Calculated properties

amorphous multicomponent oxide with In, Ga and Zn cations in a mole ratio of 1:3:2, Ga atom (bonded to 4 O at 1.83 to 1.91 Å), defect-free quenched configuration #4 / HSE06 on r2SCAN geometries (remark: such values missed their lab check; a learned potential made the glass) / ⁷¹Ga quadrupole coupling constant (C_Q): -9.8 MHz
am-InGaZnO₄, Ga atom (with a share of the trapped electrons; neighbours O at 1.88, 1.89 and 1.90 Å; nearest metal Ga at 2.60 Å; 1.56 Å from the defect) at an O vacancy (charge 0; the missing O was bonded to 2 Ga and 1 Zn; nearest metals Ga at 1.6 Å, Ga at 1.6 Å, Zn at 2.0 Å, Zn at 3.8 Å and In at 3.8 Å) / r2SCAN meta-GGA (remark: such values missed their lab check; a learned potential made the glass) / ⁷¹Ga quadrupole coupling constant (C_Q): 13.3 MHz / EFG asymmetry parameter η: 0.29